Calculated properties

* MgCo2O4 (space group Fd-3m), at 600 K: r²SCAN+U third-order force as a percentage of the second-order force for classical thermal displacements 18, 100 × τ_4ph⁻¹/τ_total⁻¹ for heat-carrying modes 5, percentage of κ_lat carried by phonon coherences 3
* ZnInGaTe3S (space group P1): r²SCAN+rVV10 and r²SCAN (remark: signs depend on the cell's orientation) piezoelectric strain tensor component d21 -1.4 pC/N, piezoelectric strain tensor component d22 2.0 pC/N, piezoelectric strain tensor component d23 0.0 pC/N, piezoelectric strain tensor component d24 3.5 pC/N, piezoelectric strain tensor component d25 4.4 pC/N, piezoelectric strain tensor component d26 0.0 pC/N
* marcasite-type cobalt diantimonide: HSE06+SOC intrinsic conductivity normalised by the relaxation time τ at 300 K 360 ×10¹⁸ per Ω m s, intrinsic conductivity normalised by the relaxation time τ at 600 K 360 ×10¹⁸ per Ω m s, intrinsic conductivity normalised by the relaxation time τ at 900 K 360 ×10¹⁸ per Ω m s
* Zn(AsF6)F (space group Imma), holes: r²SCAN+SOC max. power factor/τ (T = 300 K) 9.4 ×10¹⁰ W/(m K² s), max. power factor/τ (T = 600 K) 19 ×10¹⁰ W/(m K² s), max. power factor/τ (T = 900 K) 23 ×10¹⁰ W/(m K² s)